Simulation summary

Task: estimate the HSE result for C on Si's site next to N on O's site in alpha-quartz SiO2 [P3221] (remark: shallow levels aren't counted).
Answer: lowest stable q -1 e

Task: estimate the HSE result for the (0001) surface of BaMg2FeH8 [P-3m1] (ending in H over Ba, from the bulk band edges).
Answer: electron affinity 1.6 eV

Task: estimate the r²SCAN with HSE06 band edges result for antisite zinc on the cadmium sublattice in ZnCd₂S₃ [Imm2, orthorhombic] (under the most favorable growth conditions for the defect).
Answer: E_f(q = +2, E_F = E_VBM) 0.92 eV and E_f(q = 0, E_F = E_VBM) 0.05 eV

Q: What does r²SCAN give for a PtFe₄W(100) slab [F4̄3m, cubic] (top layer Pt, then 2 Fe)?
A: The workfunction is 4.8 eV.

Q: What does DD-RSH-CAM give for an oxygen monovacancy in TiO₅S [Pnma, orthorhombic] (4a position with (x, y, z) = (0, 0, 0)) (remark: further charges may be stable; The perfect crystal gains by a distortion that a defect or a carrier set off in another calculation, so it is probably unstable at 0 K, and these numbers are for the undistorted form)?
A: The (+2/+1) CTL above the VBM is 3.16 eV and the (+2/+1) CTL below the CBM is 2.53 eV.

Task: estimate the r²SCAN result for a beta-Mn-type Al₂Mo₃C(100) slab (top layer half a layer of MoC, then Al).
Answer: E_surf 2.5 J m-2

Q: What does r²SCAN give for a neutral germanium monovacancy in Sr₅Ge₃ [I4/mcm, tetragonal] (8h position, fractional coordinates 0.39, 0.89, 0, under germanium-rich conditions)?
A: The ΔE_f is 1.9 eV.

Task: estimate the r²SCAN result for a Sn₇Mn₈La₂₁C₁₂(100) slab [Fm3̄m, cubic] (top layer La₅Sn₅, then 2 C).
Answer: workfunction 3.2 eV

Q: What does r²SCAN give for a neutral Ru vacancy in hcp Ru [P63/mmc] (Ru-rich)?
A: The ΔE_f is 2.8 eV.

Task: estimate the r²SCAN result for a NaUO₅B(101) slab [Pbcm, orthorhombic] (top layer 2 O (out of NaO₃), then O (out of OB), B (out of OB), NaO (out of NaO₃) and U).
Answer: O surface-atom displacement along the outward normal, referenced to the slab center -0.03 Å

Q: What does r²SCAN+rVV10 with HSE06 band edges give for a vanadium-for-zinc substitution in ZnTmCsTe₃ [Cmcm, orthorhombic]?
A: The unpaired electron count at charge +1 is 2, the unpaired electron count at charge 0 is 3 and the unpaired electron count at charge -1 is 4.

Q: What does r²SCAN with HSE06 band edges give for a tin-for-antimony substitution in BaSbO₂Cl [Cmcm, orthorhombic]?
A: The ZPL position for electron capture by a center of charge 0 is 2.54 eV, the structural relaxation energy after a defect of charge 0 captures an electron is 1.01 eV, the mean phonon energy ħω for electron capture at q = 0 is 50 meV, the lower bound on the HR factor for electron capture at charge 0 is 20.1, the classical electron capture barrier for charge state 0 is 0.59 eV and the luminescence peak if a centre of charge 0 captures an electron radiatively is 1.54 eV.

Q: What does HSE give for a pair made of the fluorine interstitial and a phosphorus-for-silicon substitution in 4H-SiC?
A: The net spin magnetic moment m_s at defect charge +2 is 0 Bohr magnetons and the net spin magnetic moment m_s at defect charge 0 is 0 Bohr magnetons.

Task: estimate the HSE result for an indium-for-silicon substitution in α-Si₃N₄ [P31c, trigonal] (Wyckoff 6c, x = 0.08, y = 0.51, z = 0) (remark: further charges may be stable).
Answer: (+1/-1) CTL above the VBM 0.69 eV and (+1/-1) CTL below the CBM 5.45 eV

Task: estimate the HSE result for a Mn₂Ba₂OSe₂F₂(103) slab [I4/mmm, tetragonal] (top layer MnO, then Se, from the bulk band edges).
Answer: electron affinity 1.8 eV

Q: What does HSE give for Sr vacancy in SrCaNF [R3m]?
A: The (+4/+3) CTL above the VBM is 0.86 eV, the (+4/+3) CTL below the CBM is 1.99 eV, the (+1/-2) CTL above the VBM is 1.23 eV and the (+1/-2) CTL below the CBM is 1.62 eV.

Task: estimate the r²SCAN result for a Pd₃YS₄(110) slab [Pm3̄n, cubic] (top layer half a layer of Pd, then PdS₂).
Answer: workfunction 5.2 eV

Task: estimate the r²SCAN result for a dilute Si solute in hexagonal Mn3Sn [P63/mmc] (remark: it replaces Sn).
Answer: solution energy referenced to the solute chemical potential at saturation 0.89 eV and volume change ΔV -12.5 Å³ per solute atom

Q: What does r²SCAN+rVV10 give for a SnSO₄(011) slab [P1̄, triclinic] (top layer Sn, then 2 O)?
A: The E_surf is 0.3 J m-2.

Q: What does r²SCAN with HSE06 band edges give for a cadmium monovacancy in ZnCdMg₆O₈ [P4/mmm, tetragonal] (under the most favorable growth conditions for the defect) (remark: further charges may be stable)?
A: The E_f(q = -1, E_F = E_VBM) is 1.86 eV and the E_f(q = -2, E_F = E_VBM) is 2.22 eV.

Task: estimate the r²SCAN+rVV10 result for a PbSe₂(111) slab [C2/m, monoclinic] (top layer Se, then Se and Pb).
Answer: directionally averaged tensile surface stress -0.1 N/m

Q: What does r²SCAN with HSE06 band edges give for a selenium-for-phosphorus substitution in Cd₃Ag₂P₁₀ [R3m, rhombohedral] (9b site (0.18, 0.82, 0.24))?
A: The zero-phonon line for hole capture in charge state 0 is 1.23 eV, the reorganization energy for hole capture by the q = 0 defect is 0.28 eV, the mean energy of the phonons coupled to hole capture by a centre of charge 0 is 23 meV, the lower limit on the Huang–Rhys factor for hole capture by a center of charge 0 is 12.4, the ΔE_b (classical, nonradiative hole capture, q = 0) is 0.80 eV and the peak emission energy E_em for hole capture at charge 0 (if radiative) is 0.95 eV.

Task: estimate the PBE0 result for a pair made of an yttrium-for-hafnium substitution and a nitrogen-for-oxygen substitution in monoclinic HfO₂ (remark: the host may rearrange around N_O–Y_Hf(+2)).
Answer: (+3/+2) CTL above the VBM 1.90 eV

Q: What does r²SCAN with HSE06 band edges give for a tin monovacancy in SnBi₁₂O₂₀ [I23, cubic]?
A: The (+1/-4) CTL above the VBM is 1.31 eV and the (+1/-4) CTL below the CBM is 2.20 eV.